Calculated properties

α-aluminium oxide, S_O, charge +1, spin 1/2, about C2 symmetry, nucleus: Al with 5 O at 1.77 to 2.06 Å and 1 S at 2.13 Å, 2.13 Å from the atom with the most spin, mean of 2 alike by HSE06 hybrid DFT (remark: this charge is never the stable one; the isotropic part lacks core polarization) → isotropic ²⁷Al hyperfine coupling a -14.4 MHz, axial ²⁷Al hyperfine coupling b (A∥ = a + 2b) 0.24 MHz